Simulation summary

We ran r2SCAN+rVV10 on a freestanding (101)-oriented Hf0.5Zr0.5O2 thin film 8 cation layers thick, cut from the ferroelectric orthorhombic Pca2_1 phase (polar axis along c, alternating Hf and Zr planes, 1 HCl adsorbed per 37 Å² surface cell on each side) (remark: not checked against measurements; includes the effect of the field from its faces' net charge; it may have no barrier to the lower form; only metastable) and found that its half the slab's total excess 2D stress along the 5.04 Å lattice vector (tensile positive) is -2.75 N/m, its half the slab's total excess 2D stress perpendicular to the 5.04 Å lattice vector (tensile positive) is 0.66 N/m and its excess shear stress per face along the 5.04 Å cell edge (absolute value) is 0.45 N/m.